- haradaite (SrVSi2O7), S substituting for O (site 4 of 4), 1 in 28: PBEsol substitution energy 3.8 eV
- monoclinic LaY6LuSi8 (Cm): r²SCAN mean distance from La to its 6 nearest neighbours 3.053 Å, mean distance from Lu to its 6 nearest neighbours 2.998 Å
- LiNbO3-type ZnGeO3 (R3c), Rh substituting for Ge, 25% Rh: HSE06 calculated widest gap near the Fermi level 1.764 eV, calculated gap between filled and empty levels 1.067 eV, net spin moment of the cell 1 μB, largest spin moment on one atom 0.705 μB
- ZnAg5Nb2S8 (P1), close pair: HSE06 (remark: doubtful: the cells may be in different spin or electronic states, so their differences needn't come from the stated change) calculated widest gap near the Fermi level 1.192 eV, calculated gap between filled and empty levels 0.881 eV, largest spin moment on one atom 0.557 μB, interaction energy of the pair (negative for attraction) -0.028 eV
- tetragonal PtAu (P4/nmm), (101) surface, 10.6 Å film: HSE12s work function 5.3 eV
- hexagonal RhAl6Ge2 (P-62m), (10-10) surface, 5.8 Å film: HSE06 work function 4.0 eV
- tetragonal LiFeCl4 (I-4), (100) surface, 8.4 Å film: PBEsol electron affinity 6.2 eV
- tetragonal HfUN2 (P4/mmm): MACE-MPA-0 (machine-learned potential) bulk modulus 247 GPa
- tetragonal Ca2MnPt4Ga3 (P-4m2), neutral Ga-on-Pt antisite defect (site 1 of 3), 30-atom cell: PBEsol+DMFT largest lasting moment of a d shell in the paramagnet 3.840 μB, largest instantaneous moment of a d shell 3.942 μB
- rhombohedral Pt2NiSi4 (R-3m), (10-11) surface, 9.7 Å film: mBEEF density of states within about 0.2 eV of the Fermi level 0.383 states/eV per atom
- tetragonal Pd6ZnSi (I4/mmm), (100) surface, 10.1 Å film: PET-OMat-S (machine-learned potential) surface energy 1.2 J/m²
- orthorhombic V3Pt2 (Fmmm): SOGGA volume 14 Å³ per atom
- monoclinic ZrTiN (C2/m), (001) surface, 19.7 Å film: HSE12s calculated band gap 0.0 eV
- tetragonal LaAu2ZnGa (I-4m2), (100) surface, 8.6 Å film: r2SCAN+SOC density of states within about 0.2 eV of the Fermi level 0.646 states/eV per atom
- rhombohedral Cd3Zn2SeTe4 (R3m), (11-20) surface, 8.8 Å film: PBEsol surface energy 0.3 J/m²
- ZrTiSn, thin film exposing the (001) face, about 8 Å thick (on the ordered crystal's own axes), with Pb for the outermost Sn: HSE06 calculated band gap 0.0 eV